Computed values

DFT (r2SCAN) run on Ag2CuPS4 in I-4, no. 82 finished: gap slope with pressure = 50.3 meV/GPa, computed gap slope with log volume = -3.42 eV, computed least direct gap slope with log volume = -3.53 eV, hydrostatic bulk modulus = 67.9 GPa